First-principles data

According to r2SCAN, an O vacancy with added H near the interface of SiO2 on the polar faces of 4H-SiC (depth 0.9 Å from interface 1 into amorphous SiO2, 4H-SiC Si face (0001)) (remark: one site in one model; a metastable level in HSE06; the passivant doesn't stay bonded at the defect; the same calculation in HSE06 missed its lab check) has a transition level above valence band of 4H-SiC (+3/+2) of 0.36 eV.